First-principles data

According to HSE06, Sr2MgTe3 (P-3m1) (P-3m1 order with 17% unlike pairs) has a calculated bandgap energy of 1.9 eV. At the PBEsol level, tetragonal scheelite BiVO4 shows a calculated bandgap energy of 2.1 eV. At the r²SCAN level, YScN2 (C2/m) (under uniaxial strain of -4.5% in the [010] direction, other dimensions fixed) shows a calculated bandgap energy of 0.2 eV. At the HSE06 level, Ba2LuGaAu2Te6 (C2/m) shows a calculated bandgap energy of 0.2 eV. At the MS1 level, C6H12P2O8 (P-1) shows a calculated bandgap energy of 2.4 eV. According to PBEsol, AgNaIn2S4 (I-42m) has a calculated bandgap energy of 0.9 eV. At the B3PW91 level, SiNH6F (R3m) (at 2 GPa) shows a calculated bandgap energy of 7.0 eV. According to HSE06, Mo10B4AsP (I422) (under uniaxial strain of +1% in the [100] direction) has a calculated bandgap energy of 0.0 eV. According to HSE06, TaAsTe (P4/nmm) (on the lattice of TaAsSe) has a calculated bandgap energy of 0.0 eV. According to SCAN+rVV10, Sc2SiSe (R-3m) has a calculated bandgap energy of 0.0 eV. According to PBEsol, Mg5NiIn (P4/mmm) (+1.5% biaxial strain parallel to (001), zero out-of-plane strain) has a calculated bandgap energy of 0.0 eV. At the rev-vdW-DF2 level, Cu4Cd2SnSiS2Se6 (Cm) (+1% uniaxial strain along [001]) (remark: doubtful: the gap is so narrow that the bands may be crossed or inverted) shows a calculated bandgap energy of 0.1 eV. At the HSE06+D3(BJ) level, C2H2N4O12 (P2_1/c) (biaxially strained by -1.2% in the (010) plane) shows a calculated bandgap energy of 5.9 eV. According to DD-r2SCANH, C6H6N2O5 (P21/c) (at 4 GPa) has a calculated bandgap energy of 5.7 eV. According to HSE06, Fr2NiF6 (Fm-3m) (+1.5% biaxial strain parallel to (001), zero out-of-plane strain) has a calculated bandgap energy of 4.5 eV. At the GW (G₀W₀@r2SCAN) level, Sc2S2Te (Immm) (biaxially strained by +1.5% in the (001) plane) shows a calculated bandgap energy of 2.2 eV. At the HSE06 level, WCu2Zn (P4/mmm) shows a calculated bandgap energy of 0.0 eV. According to SG4, Ca3Au2Hg2Sb4 (P-3m1) has a calculated bandgap energy of 0.0 eV. According to r2SCAN+D3(BJ), C6H16B2Cl4N2 (P-1) has a calculated bandgap energy of 6.5 eV. According to PBEsol+DMFT, Hf2CrAg (P4/mmm) has a calculated bandgap energy of 0.0 eV. At the HSE06 level, Mg2HgS2Te (Imm2) (with the lattice vectors of Cd2HgS2Te) shows a calculated bandgap energy of 1.6 eV. At the PBEsol level, ordered Hg0.2Zn0.8Se0.2Te0.8 (Cm) (at a pressure of 4.5 GPa) shows a calculated bandgap energy of 0.7 eV. At the TPSSh level, ordered RbK0.25Na0.25Li0.5Te (I-42m) shows a calculated bandgap energy of 2.9 eV. At the PBEsol level, MgNi2Zn3Si2 (P3m1) shows a calculated bandgap energy of 0.0 eV.